compound, system, functional, remark, activation barrier relative to the adsorbed reactant [eV]
"CH2N(ads) → HCN(ads) + H(ads) on Mo3Si(110) (Si termination, Si precoverage 17.7 nm⁻²)", surface cell area 1.35 nm², rev-vdW-DF2, "this method missed its lab check on clean surfaces' barriers; the surface itself rearranges; the layer rearranges into a higher form than its reference, and a lower one may exist; the search may have missed a lower arrangement of the layer", 1.49